Pnma Sb2S3(100) on Fd-3m C(110) | r²SCAN+rVV10 with HSE06 band edges | valence offset (film less substrate): 0.676 eV | conduction offset (film less substrate): -2.84 eV
cubic BaF$_{2}$(110)/rhombohedral RbErS$_{2}$(10$\bar{1}$4) heterointerface | r²SCAN+rVV10 with HSE06 band edges (remark: 4f levels left out) | valence offset (film less substrate): -5.17 eV | conduction offset (film less substrate): 0.500 eV